Calculated properties

Ti2AlN in P6_3/mmc, hexagonal, vacancy-mediated migration of Cd, replacing aluminum, with an aluminum-site vacancy as its partner / RPBE on r²SCAN geometries (remark: the same calculation in r2SCAN missed its lab check) / Ea for diffusion at constant cv: 0.64 eV
amorphous indium zinc oxide with an atomic In:Zn ratio of 5:1, In atom (bonded to 6 O at 2.08 to 2.58 Å), defect-free, melt-quenched sample 7 / r²SCAN with semicore states (remark: such values missed their lab check, which had only other elements; a learned potential made the glass) / ¹¹⁵In NMR quadrupolar coupling parameter C_Q: -262 MHz
a-HfO2 with 6.7 surface OH sites per nm², band of the Hf-Cl stretch of Cl bonded to Hf (mixed with the antisymmetric Hf-O stretch of OH bonded to two Hf; one mode per cell) at the reacting site after the step O-H* + HfCl4 → O-HfCl3* + HCl, cell area 1.2 nm² / r²SCAN+rVV10 (remark: one small patch, and a learned potential made the glass; the product may have lower forms; less sure, as it couples to atoms that were held) / proportion of the band due to the named motion: 63 %
wurtzite GaN in P63mc, Fe on Ga's site next to interstitial Li, charge +1, spin 5/2, about Cs symmetry / hybrid DFT (HSE06) / sum of Fe atomic spin populations: 4.14 electrons / sum of Ga atomic spin populations: 0.10 electrons / sum of Li atomic spin populations: 0.01 electrons / sum of N atomic spin populations: 0.75 electrons
Si–Ge bond oxidation by peracetic acid in water (Si(OH)2F–GeH3 cluster model of SiGe), 3 extra explicit H2O, [etchant] = 1 M, multistep oxidation pathway / ωB97M-V/SMD//B3LYP-D4 (remark: this method missed its lab check; ωB97M-V's barriers for Ge and SiGe are far above those from measured etch rates) / Gibbs free energy of activation ΔG‡ at 25 °C for the greatest climb from the reactants or any previously reached minimum: 68.2 kJ mol⁻¹ / log₁₀(k_TST/s⁻¹) per bond (25 °C, [etchant] = 1 M): 0.8 / Eyring log(k2/M⁻¹ s⁻¹) per bond at 25 °C and infinite dilution: 0.8
MoOF4* + H* → MoOF3* + HF* on Mo(110) predosed to 10.7 H per nm², surface cell area 1.12 nm² / optB88-vdW//rev-vdW-DF2 (remark: the same calculation in rev-vdW-DF2 missed its lab check on clean surfaces' barriers; the barrier may be too high, as the path starts above the reactants' lowest state; the clean surface's value is doubtful; the barrier may be too low, as DFT didn't follow the whole path) / TS energy shift, covered minus clean surface, gas-referenced: 0.96 eV
C-type Y2O3, complex of the H interstitial and substitutional Al on the Y site, charge +2, spin 1/2, on the Y site with 6 O at a mean 2.28 Å, about C1 symmetry, nucleus: O with 1 Al at 1.82 Å and 3 Y at 2.37 to 2.60 Å, 2.83 Å from the atom with the most spin / hybrid DFT (HSE06) / ¹⁷O HFC principal value Aii (lowest in magnitude): 1.34 MHz / ¹⁷O HFC principal value Aii (second largest in magnitude): 1.61 MHz / largest-magnitude principal value of the ¹⁷O hyperfine tensor: -25.2 MHz / core spin-polarisation contribution to A_iso(¹⁷O): 7.37 MHz
gaseous In(PH3), name: (phosphine)indium / binary-encounter-Bethe (BEB) theory on Hartree-Fock orbitals with an ωB97M-V threshold (remark: this method missed its lab check) / peak electron-impact total ionization cross section (TICS): 10.5 Å²
interstitial H in the near-interface region of the Al2O3/As-terminated GaAs(001) system, 3.5 Å into the amorphous Al2O3 from interface 2, the lower As-terminated (001) face of GaAs against Al2O3, bonded to 1 O at charge +1, bonded to 1 Al at charge -1, Fermi level at the VBM of GaAs, against H2 molecules / hybrid DFT (HSE06) (remark: one site in one model; not checked against measurements) / defect formation energy E_f for q = +1: 0.75 eV
bare (110) surface of RuAl, ordered monolayer of the alkyne C12H5F17 (R-C≡CH → RCC* + ½ H2, R = 1H,1H,2H,2H-perfluorodecyl), molecules packed at 3.19 per nm², 2 to a cell / r²SCAN+rVV10 on rev-vdW-DF2 geometries (remark: not checked against measurements; r2SCAN+rVV10's magnetism here may be an artefact) / monolayer formation energy per molecule from the uncoated substrate and the vapor (negative values favorable): -3.24 eV / surface work function prior to functionalisation: 4.81 eV
Ru(0001) surface with a 1/4 ML p(2×2) oxygen adlayer in hcp hollow sites, C atom (bonded to 2 H, C and Si) of intact adsorbed Si(nPr)(OMe)3, surface coverage 0.57 nm⁻² / r²SCAN on r²SCAN+rVV10 geometries / atoms-in-molecules (AIM) charge on C in the ground state: -0.76 e / Bader charge on C in the core-hole state, including the charge of the hole: -1.42 e / Bader electrons gained by the adsorbate upon core-hole creation (overestimates the charge transfer): 0.24
MoBr4* → MoBr3* + Br* on Cl-precovered, Si-terminated Mo3Si(110) (7.4 Cl/nm²), surface cell area 1.35 nm² / r²SCAN+rVV10//rev-vdW-DF2 (remark: the same calculation in rev-vdW-DF2 missed its lab check on clean surfaces' barriers; the layer rearranges into a higher form than its reference, and a lower one may exist; it binds differently on the clean surface) / TS energy shift, covered minus clean surface, gas-referenced: 2.52 eV
aqueous conversion of [Ca(C4H4O6)(OH)(H2O)5]⁻ (pentagonal bipyramidal, singlet, ligand bound by 1 carboxyl O, protonated at alcohol O ×2) to [Ca(C4H3O6)(H2O)5]⁻ (pentagonal bipyramidal, singlet, ligand bound by 1 alcohol O and 1 carboxyl O, protonated at alcohol O), balanced by liquid water; ligand, in any protonation state: L-tartrate / ωB97M-V/SMD//B3LYP-D4 with 12 explicit outer waters and a learned potential's vibrations (remark: not checked against measurements; unsure by about 10 kJ/mol) / ΔG⦵ at 25 °C: 12.0 kJ mol⁻¹
one Zr atom on a free-standing trigonal-prismatic (1H) MoTe2 monolayer lacking one Te atom in the upper face and the Te atom directly beneath it / r²SCAN+rVV10 (remark: this method missed its lab check; at its deepest site the atom has taken the place of one Mo, which it pushed off) / Eb at the lowest-energy site, relative to the free atom (positive = bound): 6.26 eV / formation energy at the most stable site, referenced to bulk Zr: -0.30 eV / ΔE at the most stable site, relative to an adatom on the defect-free sheet: -4.01 eV
a Si dangling bond (backed by three C) with added NH2 near the interface of Al2O3 on 4H-SiC(0001), 0.9 Å into the 4H-SiC from interface 1, the Si face, (0001), of 4H-SiC against Al2O3 / DFT (r2SCAN) (remark: one site in one model; shallow levels aren't counted; a lower structure may be missing; the passivant also bonds to other atoms; its depth differs with its charge) / energetically favored charge state across the whole 4H-SiC bandgap: 0.00 e
H-covered (111) surface of diamond, neutral As atom on C's site, 0.88 nm² surface cell / HSE06-D3(BJ)//r²SCAN+rVV10 (remark: r2SCAN+rVV10 missed its lab check; a carrier lies partly on the slab's underside; includes a rearrangement of the surface; its electronic state is in doubt; other bonds change too) / 8th-to-top-layer segregation energy (negative if favourable): -3.57 eV